When the reaction HfBr3* + F* + HBr(g) → HfBr4* + HF(g) at a top Hf atom (originally bonded to 5 F and 1 O) on amorphous HfO2 with 6.7×10¹⁴ F atoms/cm² (1.19 nm² slab cell) is calculated with HSE06-D3(BJ)//r2SCAN+rVV10 (remark: not checked against measurements; a state may be metastable; one patch of a glass that a learned potential made; the surface is metastable, as it has a lower form), the ligand uptake energy (negative = exothermic) is -0.03 eV.

When a Si atom (in Cl5Si2; bonded to 3 Cl and Si) of the adsorbed product of the step Si-H* + Si2Cl6 → Si-Si(SiCl3)Cl2* + HCl (SiCl3 = trichlorosilyl) on silicon (100) surface in the 2×1 reconstruction with one hydrogen atom bonded to each dimer atom (adsorbed at a surface density of 0.85 × 10¹⁴ per cm²) is calculated with HSE06 ΔSCF on r2SCAN+rVV10 geometries (remark: not checked against measurements; the product may have lower forms), the Si 2p3/2 core-level shift with respect to Si bound to 3 Cl and another Si in gaseous Si2Cl6 is -1.75 eV.

We ran r2SCAN+rVV10 on the reaction Ru(tmm)(CO)3 → Ru(tmm)(CO)2* + CO (Ru(tmm)(CO)3 = tricarbonyl(trimethylenemethane)ruthenium) on amorphous InGaZnO4 surface bearing 6.9 OH groups per nm² (in-plane cell area 1.16 nm²) (remark: one patch of a glass that a learned potential made; the slab has a lower form) and found that its r(Ru–O) for the bond formed, product structure is 2.23 Å.

We ran LAK on r2SCAN geometries on 3C-SiC (space group F-43m) with 0.926% of the Si atoms replaced by As (4.5×10²⁰ cm⁻³) (neutral dopants in a periodic supercell, undoped r2SCAN lattice parameters, without SOC) (remark: not checked against measurements) and found that its v_doped/v_undoped (band velocity at the Fermi surface, supercell folding corrected) is 1, its retained spectral weight (unfolded band, Fermi surface) is 99 %, its relative As weight in the band's Fermi-surface states is 1.7 % and its band weight on replaced host atom (undoped, at FS) is 0.7 %.

We ran r²SCAN on substitutional Cd on the Rh site at the (111) intrinsic stacking fault in Rh (Fm-3m) (remark: this method missed its lab check) and found that its change in fault energy per 1% of sites, estimated for a dilute random solid solution is -9.2 mJ/m².

When the gas-phase DEA reaction RuOCl + e⁻ → RuCl⁻ + O is calculated with CCSD(T)//ωB97X-D3(BJ) (remark: not checked against measurements; some of this molecule's thresholds have a large triples correction; a ground state's spin is unsure), the thermochemical threshold at 0 K is 3.24 eV.

We ran a collision-limit estimate on PBE0-D3(BJ) on the gas-phase reaction CoF3 → CoF2 + F (remark: not checked against measurements) and found that its upper limit of log10 k∞ (k∞ in s⁻¹) at 200 °C is -15.8, its upper limit of log10 k∞ (k∞ in s⁻¹) at 300 °C is -10.2 and its upper limit of log10 k∞ (k∞ in s⁻¹) at 400 °C is -6.3.

We ran RPBE//rev-vdW-DF2 on the reaction Al(CH3)Cl2* → AlCl2* + CH3* on Cu(111) (remark: this method puts whole depositions too far uphill) and found that its energy change of the surface reaction, each species adsorbed on its own is 0.53 eV.

When a H interstitial in Mo (Im-3m) (in the most stable geometry along its diffusion pathway) is calculated with RPBE (remark: the same calculation in PBEsol missed its lab check), the defect relaxation volume is 3.1 Å^3.

When the removal of one surface atom as MgBr2(g) on pristine MgO(100) after adsorption of 5.7 HBr/nm² (1.41 nm² slab cell) is calculated with RPBE//r2SCAN+rVV10 (remark: not checked against measurements; a rebuilt layer, which a real surface needn't reach; an upper bound), the removal energy at the easiest site found, with any ligands taken from the surface is 1.26 eV.

When a Sn atom occupying a Si lattice site adjacent to a H interstitial in α-quartz SiO2 (charge +1, atom: Sn with 4 O at 1.89 to 2.09 Å, part of the defect) is calculated with HSE06 ΔSCF on r2SCAN geometries (remark: such values missed their lab check, which had only other elements), the Sn 3d core-level shift with respect to Sn_Si in the 0 charge state is 1.66 eV.

We ran r2SCAN + transition-state theory with a kT/h prefactor on a-ZrO2/a-SiO2 interface with a nearby oxygen vacancy (1.2 Å into the amorphous ZrO2 from interface 1, total charge +2, reaction: H in the O vacancy + H on a nearby anion → the vacancy + H2) (remark: one path at one site in one model; an end point may not be fully relaxed; not checked against measurements) and found that its decadic logarithm of the forward rate constant in 1/s, corrected for zero-point energy, at 125 °C is 7.7, its decadic logarithm of the forward rate constant in 1/s, corrected for zero-point energy, at 400 °C is 10.1, its log10 of the ZPE-corrected reverse rate constant in s⁻¹ at 125 °C is -2.8 and its log10 of the ZPE-corrected reverse rate constant in s⁻¹ at 400 °C is 3.8.

When a suspended 6-cation-layer-thick TiO2 membrane cut parallel to the (112) plane of anatase (I41/amd) (adsorbate density 1 H2O/29 Å² on each face) is calculated with HSE06 on r2SCAN+rVV10 geometries (remark: not checked against measurements; sensitive to the arrangement of H; the k-mesh can miss a band edge), the energy from the valence band maximum to the vacuum level (average of both surfaces) is 8.07 eV, the average electron affinity (EA) of the top and bottom surfaces is 4.24 eV and the calculated VBM–CBM gap (counting any surface states) is 3.83 eV.

When a Ge atom occupying an Al lattice site adjacent to a missing O atom in corundum (Al2O3) (charge -2, spin 1/2, about C1 symmetry, nucleus: O with 4 Al at 1.86 to 1.96 Å, 3.0 Å from the atom with the most spin) is calculated with HSE06, the spin-up minus spin-down p occupation in the atom's PAW sphere is 0.010 electrons.

We ran B2GP-PLYP-D3(BJ)//ωB97X-D3(BJ) on the gas-phase dissociative electron attachment e⁻ + Al(tBu)3 → Al(tBu)2 + tBu⁻ (remark: not checked against measurements) and found that its thermochemical threshold at 0 K is 2.93 eV.

When the reaction cyclo[C(CHCH3)CHCHCHCHCH]* → cyclo[C(CHCH2)CHCHCHCHCH]* + H* on Ru(0001) precovered with 2.0 CN per nm² (slab cell with a surface area of 1.02 nm²) is calculated with harmonic transition-state theory on RPBE//rev-vdW-DF2, the log10 k_fwd (s⁻¹) at 200 °C is 5.3, the log10 k_fwd (s⁻¹) at 300 °C is 6.6, the log10 k_fwd (s⁻¹) at 400 °C is 7.6 and the log10 of the reverse rate constant in s⁻¹ at 300 °C, per site at unit coverages is 4.9.

We ran r2SCAN with HSE06 band edges on Ba on Si's site in β-Si3N4 (P63/m) (with the pure elements as reservoirs) (remark: not converged with the cell's size; not checked against measurements) and found that its energy of defect formation with the Fermi level at the gap centre is 5.95 eV and its favoured charge state with the Fermi energy at the middle of the band gap is -2 e.

We ran PBEsol + spin-orbit coupling + Boltzmann transport on bcc W(100) with a thin SiOCH capping layer made by melt-quenching (layer loading 53 atoms per square nanometre, mean of 2 model structures, 161 Å² cell in plane) (remark: the same calculation in r2SCAN missed its lab check; a learned potential made the layer; the bare face reconstructs in this cell; a lower electronic state was found but not used) and found that its diffuse scattering fraction 1 - p (0 for specular scattering) is 0.751 and its dρ/d(1/t) per surface in the thick-film limit is 15.18 μΩ cm nm.

We ran ωB97M-V/C-PCM//B3LYP-D4 on Si–H bond scission by H3PO4(aq) in the Si(SiH3)3–H cluster model of Si (3 extra explicit H2O, [etchant] = 1 M, direct route, no adduct) (remark: this method missed its lab check) and found that its relative Gibbs energy of the pre-reactive complex (25 °C, separated reactants as zero) is 35.3 kJ/mol, its G(TS) − ΣG(isolated reactants) at 25 °C for Si–O formation and Si–H scission with transfer of 2 H is 132.9 kJ/mol and its product-complex free energy at 25 °C, referenced to the free reactants is -19.9 kJ/mol.

When the gas-phase abstraction Rh(Me-amd)(CO)2 + OH → Rh(CH3NC(CH2)NCH3)(CO)2 + H2O (Me-amd: N,N'-dimethylacetamidinate) is calculated with ωB97X-D3(BJ), the net atomic charge of Rh in the first product by Hirshfeld partitioning is 0.22 e, the distance between the newly bonded O and H atoms in the second product is 0.96 Å, the second-product Mayer bond order for the newly created O–H bond is 1.00 and the O Hirshfeld charge (product 2) is -0.33 e.

When the IrH(PF3)* fragmentation step giving IrH* + PF3* on an IrAl(110) slab with an Al/Ir mixed termination is calculated with optB88-vdW//rev-vdW-DF2 (remark: the same calculation in rev-vdW-DF2 missed its lab check; only an estimate, as no saddle converged), the barrier height from the adsorbed reactant to the transition state is 1.13 eV.

We ran ωB97M-V//ωB97X-D3(BJ) on gaseous Co(NH2NH)(CO)3 and found that its ΔEST (triplet minus singlet) is 24.8 kJ/mol.

We ran CCSD(T)//PBE0-D3(BJ) on gaseous AlH(CH3)2 (10 Pa in 100 Pa of N2) (remark: not checked against measurements) and found that its log10 of the equilibrium monomer fraction at 100 °C, per formula unit is -3.4, its log10 of the equilibrium monomer fraction at 200 °C, per formula unit is -1.2, its log10 of the equilibrium monomer fraction at 300 °C, per formula unit is -0.1 and its log10 of the equilibrium monomer fraction at 400 °C, per formula unit is 0.0.

We ran r2SCAN+rVV10//rev-vdW-DF2 on H loss from cyclo[CCHCHCHCH]* to the surface, giving cyclo[CCCHCHCH]* + H*, on Al/Ni-terminated NiAl(110) (remark: not checked against measurements) and found that its energy change of the surface reaction, each species adsorbed on its own is 0.00 eV.

We ran scalar-relativistic r2SCAN on a two-atom system of uncharged Tc and Ag in free space (lowest-energy state found, μ > 0 for Ag(δ+) polarity) and found that its dipole moment with the atoms 0.8 Å apart is -3.23 D, its dipole moment with the atoms 0.9 Å apart is -3.59 D, its dipole moment with the atoms 1 Å apart is -3.93 D, its dipole moment with the atoms 1.1 Å apart is -4.17 D, its dipole moment with the atoms 1.2 Å apart is -4.14 D and its dipole moment with the atoms 1.3 Å apart is -3.85 D.

We ran r²SCAN on a substitutional B dopant adjacent to a F interstitial in diamond-cubic Ge (Fd-3m) (most stable geometry for each charge state) and found that its relaxation volume in charge state 0 is -2.3 Å^3, its slope of the defect formation energy versus biaxial strain in the (001) plane (tensile positive) for charge state 0 is 13 meV/%, its minimum ∂E_form/∂ε over orientations, uniaxial tension along [110] with lateral relaxation, charge state 0 is -38 meV/% and its strain sensitivity of the defect formation energy under [110] uniaxial tensile stress, signed maximum over orientations (q = 0) is 51 meV/%.

When a Ga atom (bonded to 5 O; 2.52 Å from the defect) at an O vacancy (charge +2; the missing O was bonded to 3 Ga; nearest metals Ga at 2.4 Å, Ga at 2.5 Å, Ga at 2.6 Å, Ga at 2.8 Å and Zn at 3.0 Å) in amorphous gallium zinc oxide with an atomic Ga:Zn ratio of 2:1 is calculated with r²SCAN (remark: such values missed their lab check; a learned potential made the glass; includes a lasting rearrangement of the glass), the ⁷¹Ga quadrupole coupling C_Q (eQV_zz/h) is 24.9 MHz and the quadrupolar asymmetry is 0.26.

When solid Zr(C8H14NO2)2(OiPr)2 (C8H14NO2 has SMILES CCN(CC)C(=O)C=C(C)[O-]) (P21/c molecular crystal with 4 formula units in the primitive unit cell) is calculated with PBE0-D4//rev-vdW-DF2 (remark: the same calculation in rev-vdW-DF2 missed its lab check on differences between like compounds), the static sublimation energy without vibrational contributions is 148.9 kJ/mol, the ΔH_subl at 298 K (est., static energy less 2RT) is 143.9 kJ/mol and the ΔE_disp (D4 part of the static sublimation energy) is 155.6 kJ/mol.

When the gas-phase reaction Ru(CO)4(PH3) → Ru(CO)3(PH3) + CO is calculated with a collision-limit estimate on ωB97M(2)//PBE0-D3(BJ) (remark: not checked against measurements), the upper limit of log10 k∞ (k∞ in s⁻¹) at 200 °C is 2.5, the upper limit of log10 k∞ (k∞ in s⁻¹) at 300 °C is 5.2 and the upper limit of log10 k∞ (k∞ in s⁻¹) at 400 °C is 7.1.

We ran LAK + a Boltzmann-Landauer line model on a polycrystalline silver (fcc) interconnect line with a 2 nm insulating liner (trench twice as deep as wide, 295 K, diffuse (p = 0) walls, grain length equal to conductor width) (remark: not checked against measurements; some of the line model's inputs missed their lab checks; the grain boundaries' resistance may not be converged; the grain boundaries' resistance may depend on the cell) and found that its resistance per unit length for a 10 nm wide trench is 1320 Ω/μm, its resistance per unit length for a 15 nm wide trench is 294 Ω/μm, its resistance per unit length for a 20 nm wide trench is 114 Ω/μm and its resistance per unit length for a 50 nm wide trench is 8.35 Ω/μm.

We ran r²SCAN on an In atom (bonded to 6 O; 2.67 Å from the defect) at interstitial H (charge -1; as a hydroxyl; nearest metals In at 2.3 Å, In at 2.7 Å, Zn at 2.8 Å, In at 2.8 Å and Zn at 3.0 Å) in amorphous indium zinc oxide with an atomic In:Zn ratio of 1:1 (remark: such values missed their lab check, which had only other elements; a learned potential made the glass; it may ionize in a larger cell; metals trap two of the electrons, and in HSE06 such forms are almost never as stable as charge +1; includes a lasting rearrangement of the glass) and found that its ¹¹⁵In C_Q is -108 MHz and its quadrupolar asymmetry is 0.80.

When the reactant complex of the gas-phase oxidative addition Ir(MeCp) + CH3CH2I → Ir(C2H5)(MeCp)I (2S+1 = 3) is calculated with ωB97X-D3(BJ), the entropy relative to the separated reactants at 298 K and 1 bar is -163.1 J/(mol K), the q_Hirshfeld (first reactant fragment) is -0.20 e and the net spin population on the first reactant fragment is 1.83.